Calculated properties

crystal  symmetry  functional  remark  magnetic moment per atom [μB per atom]
monoclinic Fe₂GeAs₃  #4  r²SCAN  the magnetic order is undecided  0.17
monoclinic Ru₃MgSb₃  #14  r2SCAN+rVV10  -  0.00
monoclinic Pd₅Te₂  #12  r²SCAN  -  0.00
orthorhombic TaSnGaO₆  #33  r2SCAN+rVV10  -  0.00